Simulation summary

Q: What does r2SCAN-D4//ωB97X-D3(BJ) give for the gas-phase dissociation Pd(OH)(hfac) → Pd(OH) + hfac (hfac: hexafluoroacetylacetonato) (remark: not checked against measurements)?
A: The bond dissociation energy at 0 K is 3.39 eV.